Computed values

crystal; system; functional; result
SnCl4 + HN(CH3)2 → Sn(N(CH3)2)Cl3 + HCl (protonolysis, gas phase); -; ωB97M-V//ωB97X-D3(BJ); "Eckart tunneling correction factor for the highest transition state at 100 °C 1; Eckart tunneling correction factor for the highest transition state at 200 °C 1; Eckart tunneling correction factor for the highest transition state at 300 °C 1; Eckart tunneling correction factor for the highest transition state at 400 °C 1"
the gas-phase abstraction Ru(CH2CHCHCH2)(PhEt) + NH2 → Ru(cyclo[C(CHCH3)CHCHCHCHCH])(CH2CHCHCH2) + NH3; PhEt: ethylbenzene; ωB97M-V//ωB97X-D3(BJ); "Eckart tunneling correction factor for the highest transition state at 100 °C 6.4; Eckart tunneling correction factor for the highest transition state at 200 °C 3.3; Eckart tunneling correction factor for the highest transition state at 300 °C 2.3; Eckart tunneling correction factor for the highest transition state at 400 °C 1.8"
gas-phase reaction Rh(CH2CHCH2)(CO)2 + PH3 → Rh(PH2)(CO)2 + CH3CHCH2; -; ωB97M-V//ωB97X-D3(BJ); "Eckart tunneling correction factor for the highest transition state at 100 °C 1.5; Eckart tunneling correction factor for the highest transition state at 200 °C 1.3; Eckart tunneling correction factor for the highest transition state at 300 °C 1.2; Eckart tunneling correction factor for the highest transition state at 400 °C 1.1"
gas-phase oxidative addition of CH3CH2I at Rh(hfac)(CO)2 to form Rh(C2H5)(hfac)I(CO)2; hfac: hexafluoroacetylacetonate; ωB97M-V//ωB97X-D3(BJ); "Eckart tunneling correction factor for the highest transition state at 100 °C 1.1; Eckart tunneling correction factor for the highest transition state at 200 °C 1.1; Eckart tunneling correction factor for the highest transition state at 300 °C 1; Eckart tunneling correction factor for the highest transition state at 400 °C 1"
gas-phase protolysis YCp3 + N2H4 → Y(NH2NH)Cp2 + CpH; -; ωB97M-V//ωB97X-D3(BJ); "Eckart tunneling correction factor for the highest transition state at 100 °C 1.7; Eckart tunneling correction factor for the highest transition state at 200 °C 1.4; Eckart tunneling correction factor for the highest transition state at 300 °C 1.3; Eckart tunneling correction factor for the highest transition state at 400 °C 1.2"
gas-phase reaction Zr(OH)F3 + H2O → Zr(OH)2F2 + HF; -; ωB97M-V//ωB97X-D3(BJ); "Eckart tunneling correction factor for the highest transition state at 100 °C 1; Eckart tunneling correction factor for the highest transition state at 200 °C 1; Eckart tunneling correction factor for the highest transition state at 300 °C 1; Eckart tunneling correction factor for the highest transition state at 400 °C 1"
gas-phase oxidative addition Rh(EtCp) + CH4 → RhH(EtCp)(CH3); -; ωB97M-V//ωB97X-D3(BJ); "κ_Eck at 100 °C for the highest TS along the path on the singlet PES 1.3; κ_Eck at 200 °C for the highest TS along the path on the singlet PES 1.2; κ_Eck at 300 °C for the highest TS along the path on the singlet PES 1.1; κ_Eck at 400 °C for the highest TS along the path on the singlet PES 1.1"